Computed values

[LDA] Sn3SSe2 in P-3m1, (10-10) surface, 10.8 Å film: calculated lowest direct band-gap energy E_dir = 0.234 eV
[PBE] Cd3ZnSSe3 in R3m, neutral Zn vacancy, 32-atom simulation cell (remark: doubtful: the moment doesn't fit the electron count, so bands are partly filled on this k-mesh): total spin magnetic moment of the cell = 0.864 μB, maximum site-projected spin moment = 0.078 μB
[r2SCAN] Mn2SiGe in P2_1, (001)-oriented surface, 13.8 Å thick (remark: doubtful: it includes the strain energy of another functional's geometry): surface energy per unit area = 1.55 J/m2
[PBEsol] GeSiO4 in P2_1/c, (001)-oriented surface, 7.0 Å thick: CBM depth below vacuum = 4.26 eV